Calculated properties

[ωB97M-V//ωB97X-D3(BJ)] silylation channel of the gas-phase ZrF4 + SiH2Cl2 reaction leading to Zr(SiHCl2)F3 + HF (remark: not checked against measurements; an atom bridges the metal and another atom in the product): enthalpy change from reactants to products at 298 K = 219.1 kJ mol⁻¹, molar Gibbs energy change on reaction at 100 °C and a pressure of 1 bar = 218.5 kJ mol⁻¹, molar Gibbs energy change on reaction at 200 °C and a pressure of 1 bar = 219.0 kJ mol⁻¹, molar Gibbs energy change on reaction at 300 °C and a pressure of 1 bar = 219.4 kJ mol⁻¹, molar Gibbs energy change on reaction at 400 °C and a pressure of 1 bar = 219.9 kJ mol⁻¹
[r2SCAN-D4//ωB97X-D3(BJ)] gas-phase reaction SnClI + HI → SnI2 + HCl: enthalpy change from reactants to products at 298 K = -14.9 kJ mol⁻¹
[ωB97M-V//ωB97X-D3(BJ)] addition reaction WOF4 + HF → W(OH)F5 in the gas phase (remark: not checked against measurements): enthalpy change from reactants to products at 298 K = -42.7 kJ mol⁻¹, molar Gibbs energy change on reaction at 100 °C and a pressure of 1 bar = 2.1 kJ mol⁻¹, molar Gibbs energy change on reaction at 200 °C and a pressure of 1 bar = 14.5 kJ mol⁻¹, molar Gibbs energy change on reaction at 300 °C and a pressure of 1 bar = 26.7 kJ mol⁻¹, molar Gibbs energy change on reaction at 400 °C and a pressure of 1 bar = 38.8 kJ mol⁻¹
[CCSD(T)//ωB97X-D3(BJ)] the gas-phase protolysis In(CH3)(OH)2 + H2O → In(OH)3 + CH4: enthalpy change from reactants to products at 298 K = -31.2 kJ mol⁻¹
[r2SCAN-D4//ωB97X-D3(BJ)] gas-phase reaction of Sn(N(CH3)2)4 with SiH4 to form Sn(N(CH3)2)3(SiH3) and HN(CH3)2 (remark: not checked against measurements): enthalpy change from reactants to products at 298 K = -23.8 kJ mol⁻¹
[ωB97M-V//ωB97X-D3(BJ)] bimolecular gas-phase exchange TiH3I + BH3 → TiH4 + BH2I (remark: not checked against measurements): enthalpy change from reactants to products at 298 K = 117.1 kJ mol⁻¹, molar Gibbs energy change on reaction at 100 °C and a pressure of 1 bar = 118.1 kJ mol⁻¹, molar Gibbs energy change on reaction at 200 °C and a pressure of 1 bar = 118.5 kJ mol⁻¹, molar Gibbs energy change on reaction at 300 °C and a pressure of 1 bar = 118.8 kJ mol⁻¹, molar Gibbs energy change on reaction at 400 °C and a pressure of 1 bar = 119.0 kJ mol⁻¹
[r2SCAN-D4//ωB97X-D3(BJ)] gas-phase reaction MoOCl3 + H2O2 → MoO(OOH)Cl2 + HCl (remark: the same calculation in ωB97M-V missed its lab check on transition metals' reaction enthalpies): enthalpy change from reactants to products at 298 K = -21.4 kJ mol⁻¹
[ωB97M-V//ωB97X-D3(BJ)] the gas-phase ligand exchange Mo(CH3)Cl3 + Al(CH3)3 → Mo(CH3)2Cl2 + Al(CH3)2Cl (remark: not checked against measurements): enthalpy change from reactants to products at 298 K = -44.0 kJ mol⁻¹, molar Gibbs energy change on reaction at 100 °C and a pressure of 1 bar = -47.7 kJ mol⁻¹, molar Gibbs energy change on reaction at 200 °C and a pressure of 1 bar = -49.1 kJ mol⁻¹, molar Gibbs energy change on reaction at 300 °C and a pressure of 1 bar = -50.7 kJ mol⁻¹, molar Gibbs energy change on reaction at 400 °C and a pressure of 1 bar = -52.4 kJ mol⁻¹
[r2SCAN-D4//ωB97X-D3(BJ)] gas-phase proton-transfer ligand exchange between NiCl2 and (CH3)3CNH2 forming Ni((CH3)3CNH)Cl + HCl (remark: the same calculation in ωB97M-V missed its lab check on transition metals' reaction enthalpies): enthalpy change from reactants to products at 298 K = 54.6 kJ mol⁻¹
[PW6B95-D3(BJ)//ωB97X-D3(BJ)] bimolecular gas-phase exchange SnCl2 + BBr3 → SnBrCl + BBr2Cl (remark: not checked against measurements): enthalpy change from reactants to products at 298 K = -23.6 kJ mol⁻¹
[PW6B95-D3(BJ)//ωB97X-D3(BJ)] bimolecular gas-phase exchange IrCl(CO)3 + SiH2I2 → IrI(CO)3 + SiH2ClI (remark: not checked against measurements): enthalpy change from reactants to products at 298 K = -48.4 kJ mol⁻¹
[CCSD(T)//ωB97X-D3(BJ)] gas-phase reaction WCl5 + H2O2 → W(OOH)Cl4 + HCl (remark: the same calculation in ωB97M-V missed its lab check on transition metals' reaction enthalpies; strong spin-orbit coupling is left out): enthalpy change from reactants to products at 298 K = -31.2 kJ mol⁻¹
[PBE0-D3(BJ)//ωB97X-D3(BJ)] SiF4 + SiHCl → SiHClFSiF3 (insertion, gas phase): enthalpy change from reactants to products at 298 K = -170.6 kJ mol⁻¹
[PW6B95-D3(BJ)//ωB97X-D3(BJ)] gas-phase reaction CpRu(CO)₂Et + HBr → Ru(C2H5)Br(CO)2 + cyclopentadiene (remark: the same calculation in ωB97M-V missed its lab check on transition metals' reaction enthalpies): enthalpy change from reactants to products at 298 K = 79.8 kJ mol⁻¹
[ωB97M-V//ωB97X-D3(BJ)] gas-phase Rh(C2H4)2(acac) + Si2H6 oxidative addition yielding Rh(C2H4)2(SiH3)2(acac), acac: acetylacetonate (remark: this method missed its lab check on transition metals' reaction enthalpies): enthalpy change from reactants to products at 298 K = -59.7 kJ mol⁻¹, molar Gibbs energy change on reaction at 100 °C and a pressure of 1 bar = 7.2 kJ mol⁻¹, molar Gibbs energy change on reaction at 200 °C and a pressure of 1 bar = 25.2 kJ mol⁻¹, molar Gibbs energy change on reaction at 300 °C and a pressure of 1 bar = 43.1 kJ mol⁻¹, molar Gibbs energy change on reaction at 400 °C and a pressure of 1 bar = 60.8 kJ mol⁻¹
[r2SCAN-D4//ωB97X-D3(BJ)] gas-phase abstraction Cu(P(CH3)3)Cp + OH → Cu(P(CH2)(CH3)2)Cp + H2O (remark: the same calculation in ωB97M-V missed its lab check on transition metals' reaction enthalpies): enthalpy change from reactants to products at 298 K = -82.7 kJ mol⁻¹
[PW6B95-D3(BJ)//ωB97X-D3(BJ)] the gas-phase protolysis TiCpCl3 + HI → TiCpCl2I + HCl (remark: the same calculation in ωB97M-V missed its lab check on transition metals' reaction enthalpies): enthalpy change from reactants to products at 298 K = 4.0 kJ mol⁻¹
[PBE0-D3(BJ)//ωB97X-D3(BJ)] gas-phase protolysis TaH3Cp2 + HBr → TaH3CpBr + CpH (remark: the same calculation in ωB97M-V missed its lab check on transition metals' reaction enthalpies): enthalpy change from reactants to products at 298 K = 69.3 kJ mol⁻¹
[PBE0-D3(BJ)//ωB97X-D3(BJ)] gas-phase reaction Ni(tmeda)Cl2 + Cl → Ni(CH3N(CH3)CH2CHN(CH3)CH3)Cl2 + HCl, tmeda: tetramethylethylenediamine (remark: the same calculation in ωB97M-V missed its lab check on transition metals' reaction enthalpies; spin-contaminated): enthalpy change from reactants to products at 298 K = -74.2 kJ mol⁻¹
[PW6B95-D3(BJ)//ωB97X-D3(BJ)] the gas-phase abstraction Nb(CH3)3Cl2 + Cl → Nb(CH2)(CH3)2Cl2 + HCl (remark: the same calculation in ωB97M-V missed its lab check on transition metals' reaction enthalpies; a species has a lower, rearranged form): enthalpy change from reactants to products at 298 K = -29.2 kJ mol⁻¹
[PBE0-D3(BJ)//ωB97X-D3(BJ)] abstraction Al(CH3CH(CH3)O)(CH3)2 + F → Al(CH3C(CH3)O)(CH3)2 + HF in the gas phase: enthalpy change from reactants to products at 298 K = -182.0 kJ mol⁻¹
[PW6B95-D3(BJ)//ωB97X-D3(BJ)] bimolecular gas-phase exchange TiH3I + SiH4 → TiH4 + SiH3I (remark: not checked against measurements): enthalpy change from reactants to products at 298 K = 124.2 kJ mol⁻¹
[CCSD(T)//PBE0-D3(BJ)] gas-phase reaction RhCl3 + SiH4 → RhHCl2 + SiH3Cl (remark: not checked against measurements; a ground state's spin is unsure; a large T1 diagnostic; the program warned about an electronic state): reaction enthalpy change, ΔH_rxn (298 K) = -104.8 kJ mol⁻¹
[ωB97M-V//ωB97X-D3(BJ)] the gas-phase abstraction Ni(Me-amd)2 + OH → Ni(CH3NC(CH3)NCH2)(Me-amd) + H2O, Me-amd: N,N'-dimethylacetamidinate (remark: this method missed its lab check on transition metals' reaction enthalpies; spin-contaminated): enthalpy change from reactants to products at 298 K = -147.7 kJ mol⁻¹, molar Gibbs energy change on reaction at 100 °C and a pressure of 1 bar = -155.4 kJ mol⁻¹, molar Gibbs energy change on reaction at 200 °C and a pressure of 1 bar = -157.8 kJ mol⁻¹, molar Gibbs energy change on reaction at 300 °C and a pressure of 1 bar = -160.3 kJ mol⁻¹, molar Gibbs energy change on reaction at 400 °C and a pressure of 1 bar = -162.8 kJ mol⁻¹